DFT results

According to transition-state theory on rev-vdW-DF2//r2SCAN+rVV10 (no better than guessing on published processes), the initial uptake of Mo(C6H6)2 after the inhibitor acetylacetone (enol) (100 Pa; a layer with a one-molecule gap in each cell wherever it stays) on uncovered Mo(110) vs. NH2/NH-terminated amorphous Si3N4 (4.3 and 4.3 per nm² respectively) (precursor partial pressure 10 Pa) (remark: this method missed its lab check on sticking probabilities; first steps on ideal surfaces, not a film's selectivity; one patch of a glass that a learned potential made; the limits are for a further step that takes 1 s or no time; the slab has a lower form; this approach missed its lab check on selectivity; uptake on Mo(110) is rough; uptake on Si3N4 may be too low) has a lower bound on the orders of magnitude by which uptake is faster on Mo(110) than on Si3N4 at 150 °C of -5.6, a lower bound on the orders of magnitude by which uptake is faster on Mo(110) than on Si3N4 at 250 °C of -4.5, a lower bound on the orders of magnitude by which uptake is faster on Mo(110) than on Si3N4 at 350 °C of -3.7, an upper end of the range of log10(rate on Mo(110) / rate on Si3N4) for uptake at 150 °C of -2.1, an upper end of the range of log10(rate on Mo(110) / rate on Si3N4) for uptake at 250 °C of -1.8 and an upper end of the range of log10(rate on Mo(110) / rate on Si3N4) for uptake at 350 °C of -1.6.